| Formula | Symmetry | System | Method | Result |
|---|---|---|---|---|
| lithium tantalum osmium silicide LiTaOsSi | F-43m, #216 | - | mBEEF | hole conductivity effective mass (directional harmonic mean) 0.486 m0 |
| Ge2Si | Imm2, #44 | [001] axis strained uniaxially by -3% | PBEsol | longest Ge bond length in the first coordination shell 2.445 Å; mean transverse strain ε_trans 0.886 % |